With PET-OMat-S (machine-learned potential), we obtain for ScNiSn (space group #216) a K0 of 94 GPa. Calculations on a Bi_{Ru} center in KScRu2O6 (space group #44) (1 in 6) with r2SCAN yield an average DOS within approximately ±0.4 eV of the Fermi level of 0.237 states/eV per atom, a spin polarisation of the electronic states near the Fermi level of -73.36 %, a net μ_spin per cell of 11 μ_B and a largest atomic spin magnetic moment of 1.329 μ_B. With HSE06, we obtain for a P_{O} center (1-fold site) in zinc selenite (space group #62) (4.17% P) a theoretical electronic gap between occupied and empty levels of 1.838 eV, a net μ_spin per cell of 1 μ_B and a largest atomic spin magnetic moment of 0.426 μ_B. With HSE06, we obtain for BST50 (space group #160) (remark: doubtful) a harmonic mean of the directional hole effective masses of 1.421 mₑ. Calculations on the (110) surface of Ti5Te4 (space group I4/m) (7.1 Å film) with PBEsol yield a γ_surf of 0.51 J m-2. Calculations on Ir2Sn (space group Pnma) with SCAN yield a theoretical bandgap of 0.00 eV. With PBEsol, we obtain for CdZn4S2Se3 (space group #160) an E_f of -0.69 eV atom⁻¹. Calculations on ordered CdAs1.75P0.25 (space group #1) with HSE06 yield a V/N of 27.0 Å^3/atom. Calculations on the sodium perrhenate (001) surface (space group #88) (11.5 Å film) with HSE06@PBE yield a theoretical direct band gap of 5.166 eV. With HSE06, we obtain for a neutral H_{i} center in Hf3PdNiAuAl3 (space group #143) (27-atom cell) an average DOS within approximately ±0.4 eV of the Fermi level of 0.351 states/eV per atom. With r2SCAN, we obtain for a neutral v_{C} center (site 1 of 4) in Ti5V3C4 (space group #8) (36-atom cell) a mean radial displacement of the defect's first coordination shell (positive outward) of -0.012 Å and a displacement d_max of the most displaced host atom of 0.238 Å. Calculations on a neutral V_{Ni} center (next to 6 Fe, 4 Ni and 2 Si) in Fe5Ni6Si (space group #12) (24-atom cell) with PBEsol yield an average DOS within approximately ±0.4 eV of the Fermi level of 0.874 states/eV per atom, a spin polarisation of the electronic states near the Fermi level of -33.72 %, a net μ_spin per cell of 30.07 μ_B and a largest atomic spin magnetic moment of 2.545 μ_B.